CoPtNi2Al2 (P4mm), Cu substituting for Co, 1 in 4 by DFT (r2SCAN) -> DOS within ~0.4 eV of E_F 0.613 states/eV per atom, spin polarisation of the electronic states near the Fermi level -22.97 %, total spin magnetic moment of the cell 5.647 μ_B, maximum atom-resolved spin moment 1.710 μ_B
Ni2Au2In (C2/c), Sn substituting for In, 1 in 6 by hybrid DFT (HSE06) -> DOS within ~0.4 eV of E_F 0.386 states/eV per atom
Mg2Sc2Zr (I4/mmm), (101) surface, 9.5 Å film by hybrid DFT (HSE06) -> DOS within ~0.2 eV of E_F 0.655 states/eV per atom
AgMgSe2O6 (C2/m), substitutional bismuth impurity at the selenium site, 1 in 6 by DFT (LDA) (remark: doubtful: it includes the strain energy of another functional's geometry) -> ΔE_sub 0.97 eV
marcasite-type OsTe2(0 1 0), 9.6 Å film by DFT (PBEsol) -> workfunction 4.75 eV
Ti3Ni4Ge2Si2 (C2/m), Pd substituting for Ni, 1 in 12 by DFT (r2SCAN) -> cell length a 7.388 Å, b lattice parameter 12.34 Å, c lattice constant 3.743 Å, doped-site bond distance d_avg, averaged over the 10 nearest neighbours 2.586 Å, atomic volume change ΔΩ/Ω_0 1.440 %
HfAsP (P4/nmm), Zr substituting for Hf, 1 in 8 by optB88-vdW -> DOS within ~0.4 eV of E_F 0.311 states/eV per atom
PtFe3 (R-3m), substitutional palladium impurity at the platinum site, 1 in 8 by r2SCAN+rVV10 -> ΔE_sub 0.52 eV
SnGaMg6 (P4/mmm), substitutional arsenic impurity at the tin site, 1 in 8 by DFT (r2SCAN) -> DOS within ~0.4 eV of E_F 0.344 states/eV per atom
FeLa2MgO6 (R-3), neutral iron antisite on the magnesium site, 40-atom cell by DFT (PBEsol) -> mean radial displacement of the defect's first coordination shell (positive outward) -0.051 Å, max. displacement of host atoms 0.075 Å
Ga4CoRu3La2 (P-4m2), neutral ruthenium vacancy (site 1 of 3), 30-atom cell, from the pure elements by hybrid DFT (HSE06) (remark: doubtful: it includes the strain energy of another functional's geometry) -> E_form 0.63 eV
Zr2TiS6, sheet by DFT (LDA) -> EA 5.82 eV
Ag3RuCa2O6 (C2/m), substitutional zinc impurity at the silver site (3-fold site), 1 in 9 by hybrid DFT (HSE06) (remark: not the ground state; doubtful: the k-mesh, or the interpolation on it, may be too coarse) -> calculated largest E_g near the Fermi energy 0.877 eV, calculated energy separation between the highest filled and lowest empty states 0.071 eV
Zn3Pd(1 0 0) (I4/mmm), 3.8 Å film by optB88-vdW (remark: doubtful: it includes the strain energy of another functional's geometry) -> surface energy 1.09 J/m2
Cr2LaSiGeC (P4mm) by DFT (r2SCAN) -> magnetization M 0.48 μB per atom
ZnHg2STe2(1 0 0) (I-4m2), 8.7 Å film by hybrid DFT (HSE06) -> calculated direct band gap 1.333 eV
La3FeGa3Ge2 (P-62m), (10-10) surface, 18.5 Å film by DFT (PBEsol) -> surface energy 0.96 J/m2
ordered Hf0.75Ti0.25Al2 (R3m), substitutional zirconium impurity at the titanium site, 1 in 4 by r2SCAN+D3(BJ)+SOC -> DOS within ~0.4 eV of E_F 0.348 states/eV per atom
GaIn2Te2Se (I4mm) by r2SCAN+D4 -> volume per atom 26.7 Å^3/atom
Rb2TeSe2 (Cmc21) by PET-OMat-S (machine-learned potential) -> bulk elastic modulus 14 GPa
CdAg2SiSSe3(0 1 0) (Cm), 4.1 Å film by DFT (LDA) -> ionization energy 5.60 eV
In3Ni2 (P-3m1) by SCAN+rVV10 -> DOS within ~0.4 eV of E_F 0.330 states/eV per atom
Fe2NiB (Pnma) by DFT (r2SCAN) -> DOS within ~0.4 eV of E_F 0.578 states/eV per atom, spin polarisation of the electronic states near the Fermi level -45.10 %, maximum atom-resolved spin moment 2.418 μ_B
TaNb5Ir2 (P-4m2), neutral Nb-on-Ir antisite, 32-atom cell, from the pure elements by DFT (PBEsol) -> E_form 1.90 eV